Computed values

La3Y4 [I4/mmm]; r²SCAN; states at the Fermi level per eV per atom of its element (La 5d): 0.80; states at the Fermi level per eV per atom of its element (La 4f): 0.093; states at the Fermi level per eV per atom of its element (Y 4d): 0.81
HfAu₄Zn₅ intermetallic [P4/mmm, tetragonal]; r²SCAN; states at the Fermi level: 0.35 per eV per atom